At the r2SCAN+rVV10 level, the Mn-Co-Ni compound MnCoNi in I4mm, #107 (remark: doubtful: it includes the strain energy of another functional's geometry) shows an energy of formation of 0.31 eV per atom. According to r2SCAN, HfTaZr2Nb2N6 in P3m1, #156 (2 + 2 superlattice) has an energy of formation of -1.51 eV per atom. According to PET-OMAD-S+D3(BJ) (machine-learned potential), AlSb (aluminum antimonide) has an energy of formation of -0.03 eV per atom. In experiments on AlSb (F-43m), the formation enthalpy is -50.4 kJ/mol (298 K). According to PBE, TaNbN2 (tantalum niobium nitride) in P-3m1, #164 has an energy of formation of -1.29 eV per atom. According to SevenNet-0 (machine-learned potential), Sc2AlGaN4 (scandium aluminum gallium nitride) in P4/mmm, #123 (3 + 3 superlattice) has an energy of formation of -1.24 eV per atom. According to TPSS, Fe2Sb2PS in Pm (remark: doubtful: it includes the strain energy of another functional's geometry) has an energy of formation of -0.24 eV per atom. According to MACE-MPA-0 (machine-learned potential), Ta2HfNbV2C4 in Pc, #7 (2 + 2 superlattice) has an energy of formation of -0.53 eV per atom. According to LDA, SnSi2GeO8 in P-4m2, #115 (2 + 2 superlattice) has an energy of formation of -2.12 eV per atom. According to revPBE, chalcopyrite CdGeAs2 (remark: doubtful: it includes the strain energy of another functional's geometry) has an energy of formation of -0.09 eV per atom. In experiments on it, the formation enthalpy is -64.8 kJ/mol. At the PBE+D3(BJ) level, a sheet of ZrS2 (zirconium sulfide) shows an energy of formation of -1.59 eV per atom. At the PBEsol level, the Pd-Au-Cu-Sn compound PdAuCu2Sn4 in Pmm2, #25 (2 + 2 superlattice) shows an energy of formation of -0.22 eV per atom. According to SevenNet-l3i5 (machine-learned potential), HfNb2TiSi8 (hafnium niobium titanium silicide) in Amm2, #38 has an energy of formation of -0.53 eV per atom.